First-principles data

crystal & space group & functional & formation energy from the elements [eV per atom] \\
\hline
Mg$_2$Ru$_5$B$_4$ & #55 & r2SCAN & -0.39 \\